Task: estimate the RPBE on r2SCAN geometries result for In at an Ru site in a-Ru80P20 (sample mean, one value per site) (remark: not checked against measurements; a learned potential made the glass; sites were chosen for an easy hop of the host's atom).
Answer: E_bind to an adjacent Ru vacancy (> 0 for attraction) 0.51 eV